First-principles data

[PET-OMat-S (machine-learned potential)] orthorhombic NbPtGe (space group Pnma): B_0 = 197 GPa
[r²SCAN50] rhombohedral In₄Al₂P₃As₃ (space group R3), neutral P_As defect (site 2 of 3), 24-atom cell: calculated largest E_g near the Fermi energy = 3.707 eV, calculated E_gap (HOMO-LUMO) = 3.707 eV
[PBEsol] NaCaIrH6 (space group F-43m), neutral Ir-on-Na antisite, 72-atom cell, from the pure elements: defect formation enthalpy ΔH_f = 4.8 eV
[HSE06] monoclinic Ti₃Si₅C₈ (space group Pm), P_C defect (site 3 of 8), 1 in 16: calculated largest E_g near the Fermi energy = 0.446 eV, calculated E_gap (HOMO-LUMO) = 0.380 eV, net spin magnetic moment per cell = 1 Bohr magnetons, largest atomic spin magnetic moment = 0.270 Bohr magnetons
[r2SCAN] trigonal In₃GaP₃As (space group P3m1), neutral V_As defect, 32-atom cell, from the pure elements (remark: doubtful): defect formation enthalpy ΔH_f = 2.5 eV
[AM05] Mn3Sn (space group P63/mmc), Bi substituting for Sn, 1 in 6: N(E) within ~0.4 eV of E_F = 1.227 states/eV per atom, spin polarisation near the Fermi level = 30.68 %, net spin magnetic moment per cell = 30.27 Bohr magnetons, largest atomic spin magnetic moment = 1.704 Bohr magnetons
[r2SCAN] tetragonal Y₄P₃Se (space group I4/mmm), neutral V_P defect (site 1 of 2), 32-atom cell, from the pure elements: defect formation enthalpy ΔH_f = 4.2 eV
[MS-B86bl] orthorhombic SrSnS₂ (100) surface (space group Pmn2₁), 10.4 Å film: calculated lowest direct bandgap = 0.849 eV
[HSE06] Mg2ZnCdS3Se (space group P4/mmm) (remark: doubtful: the cell and its end members may not have kept one structure): ΔH_mix relative to Mg₂Cd₂S₃Se (P4/mmm) and Mg₂Zn₂S₃Se (P4/mmm) = 23.69 meV per atom
[PBEsol] triclinic Hf₃Ti₅C₂N₄ (space group P1): N(E) within ~0.4 eV of E_F = 0.349 states/eV per atom, ΔH_mix relative to Hf₄CN₂ (P1) and Ti₄CN₂ (P1) = 27.23 meV per atom
[SevenNet-l3i5 (machine-learned potential)] orthorhombic BaLaCuO₄ (space group Fmm2): volume = 15 A^3/atom
[HSE06] tetragonal Ta₅Nb₄Ru (101) surface (space group P4/mmm), 9.5 Å film (remark: doubtful: it includes the strain energy of another functional's geometry): surface energy per unit area = 2.8 J m-2
[r2SCAN] monoclinic Sr₂SnF₈ (space group C2/m), Nb_Sn defect, 1 in 4: substitution energy E_sub = -2.6 eV
[r2SCAN] BaAgZn2 (space group R3m), (11-20) surface, 9.0 Å film: electron work function = 3.0 eV
[SCAN] cubic MnRu₂As (space group Fm3̄m): magnetic moment per atom = 1.0 μB per atom
[r2SCAN] monoclinic CdHg₂Se₃ (010) surface (space group Cc), 6.5 Å film: calculated E_gap = 1.2 eV
[PBEsol] tetragonal Zr₃PdZn₂ (space group P4/mmm), neutral V_Zn defect, 24-atom cell, from the pure elements: defect formation enthalpy ΔH_f = 1.6 eV
[BEEF-vdW] monoclinic InGa₃Al₂P₆ (100) surface (space group C2), 17.6 Å film (remark: doubtful: it includes the strain energy of another functional's geometry): surface energy per unit area = 0.9 J m-2
[r2SCAN] hexagonal Bi₃CuGeSe₇ (space group P6₃): ΔH_f = -0.3 eV atom⁻¹
[mBEEF] orthorhombic manganese tetraboride (MnB₄) (space group Pnnm), (010) surface plane, 10.7 Å film (remark: doubtful): N(E) within ~0.2 eV of E_F = 0.173 states/eV per atom, spin polarisation near the Fermi level = 8.53 %
[PBEsol] ZnBi2O4 (space group C2/m): transverse elastic wave velocity in the polycrystal = 1.859 km s⁻¹, θ_D from the mean sound velocity = 251.5 K
[WC] orthorhombic Ga₃AlAs₂Sb₂ (space group Amm2), Ge_As defect (next to 2 Al and 2 Ga), 12.5% Ge: calculated E_gap (HOMO-LUMO) = 0.000 eV
[r2SCAN] Ta10Nb (space group C2/m): N(E) within ~0.4 eV of E_F = 1.276 states/eV per atom
[GAM] WMo2Ru3 (space group P-6m2) (remark: doubtful: it includes the strain energy of another functional's geometry): ΔH_f = 0.1 eV atom⁻¹
[PBEsol] B2 VRu, Sr_V defect, 1 in 16: N(E) within ~0.4 eV of E_F = 1.352 states/eV per atom
[r2SCAN] Ga3VO7 (space group R3m), Ti substituting for Ga, 1 in 9: net spin magnetic moment per cell = 0.997 Bohr magnetons, largest atomic spin magnetic moment = 0.868 Bohr magnetons
[HSE06] tetragonal Mg₄SnSb (101) surface (space group P4/mmm), 3.9 Å film: electron work function = 2.8 eV
[HSE06] orthorhombic CdSn₂S₃ (space group Imm2), neutral V_Cd defect, 30-atom cell: calculated largest E_g near the Fermi energy = 0.525 eV, calculated E_gap (HOMO-LUMO) = 0.000 eV
[HSE03+SOC] orthorhombic NbPt₂ (100) surface (space group Immm), 5.6 Å film: N(E) within ~0.2 eV of E_F = 0.815 states/eV per atom
[r2SCAN] MnRe5Cd2Ge4 (space group Cmmm) (remark: not the ground state): ΔH_f = 0.3 eV atom⁻¹
[r²SCAN+rVV10] Ti2Ir2Co2ZnAl (space group P-4m2), neutral Ir-on-Ti antisite (site 2 of 2), 32-atom cell: N(E) within ~0.4 eV of E_F = 0.368 states/eV per atom, spin polarisation near the Fermi level = 29.05 %, net spin magnetic moment per cell = 8.182 Bohr magnetons, largest atomic spin magnetic moment = 1.416 Bohr magnetons
[HSE12] RhPtCu2 (space group R3m), (11-20) surface, 4.0 Å film (remark: doubtful): electron work function = 4.6 eV